First-principles data

formula	space group	system	theory	remark	ΔEf [eV]
In4Al3As7	Imm2	neutral Al on the As site (AlAs) (next to 1 Al and 3 In), relative to the pure elements, supercell of 28 atoms	HSE06	doubtful: it includes the strain energy of another functional's geometry	3.16
La2AgSi3	P-6m2	neutral O interstitial (O_{i}), relative to the pure elements, supercell of 24 atoms	HSE06	doubtful: it includes the strain energy of another functional's geometry	-3.54
Ca2MgPd3Sb4	P-4m2	neutral Sb self-interstitial (Sb_{i}), relative to the pure elements, supercell of 30 atoms	PET-OMat-S (machine-learned potential)	-	1.72
Ba3Ge2Si2	Immm	neutral Ge vacancy, 35-atom cell, from the pure elements	HSE06	doubtful: it includes the strain energy of another functional's geometry	1.55
ordered Hf0.25Zr0.75SSe	P3m1	neutral vacant S site (VS) (next to 1 Hf and 2 Zr), relative to the pure elements, supercell of 36 atoms	r2SCAN+D3(BJ)	-	3.99
Ir3Rh5	Pmm2	neutral Rh vacancy (site 2 of 4), 32-atom cell, Rh-rich	HSE06	doubtful: it includes the strain energy of another functional's geometry	2.09
LaSi2TaO8	I-4	neutral Ta on the Si site (TaSi) (site 2 of 2), relative to the pure elements, supercell of 24 atoms	r2SCAN+rVV10	-	1.70
TiW6	R-3m	neutral vacant Ti site (VTi), supercell of 28 atoms, under titanium-rich conditions	PBEsol	-	4.56
In5N3P2	R3m	neutral vacant N site (VN) (site 1 of 3), relative to the pure elements, supercell of 30 atoms	mBEEF	doubtful: it includes the strain energy of another functional's geometry	1.38
USn3	P4/mmm	neutral vacant U site (VU), supercell of 32 atoms, under uranium-rich conditions	PET-OMat-S (machine-learned potential)	-	0.94
IrRh7	Fm-3m	neutral vacant Ir site (VIr), supercell of 32 atoms, under rhodium-rich conditions	N12	doubtful: it includes the strain energy of another functional's geometry	2.02
Pt4Ni	I4/m	neutral O interstitial (O_{i}), supercell of 30 atoms, under platinum-rich conditions	PBEsol	-	2.34